{"formula": "pristine Cu(111)", "case": "C atom (bonded to 3 H and C) of intact adsorbed EtI, surface coverage 1.14 nm⁻²", "xc": "r2SCAN+rVV10", "shortest bond length C-H [Å]": 1.09, "longest bond length C-H [Å]": 1.10, "bond length C-C [Å]": 1.50, "height above the adsorbate-free surface's top heavy atom [Å]": 3.5}